Calculated properties

compound & symmetry & system & theory & remark & energy referenced to the state obtained from a ferromagnetic (FM) initial guess [meV per Cr atom] \\
\hline
Cr$_{3}$KO$_{8}$ & C2/m, monoclinic & ISPIN = 1 & DFT (PBE) & - & 267.4 \\
spinel cadmium chromium sulfide & Fd$\bar{3}$m, cubic & ISPIN = 1 & r2SCAN meta-GGA & doubtful: it includes the strain energy of another functional's geometry & 2220 \\
CrZr$_{2}$B$_{2}$ & P4/mbm, tetragonal & ISPIN = 1 & WC & doubtful: it includes the strain energy of another functional's geometry & 1.06 \\
Cr$_{2}$Ta$_{5}$WN$_{8}$ & C2/m, monoclinic & ISPIN = 1 & DFT (PBE) & doubtful: it includes the strain energy of another functional's geometry & 19.75 \\
CuAl2-type chromium diantimonide & - & alternating spin-up and spin-down (110) planes & revTPSS & doubtful: it includes the strain energy of another functional's geometry & -2.39 \\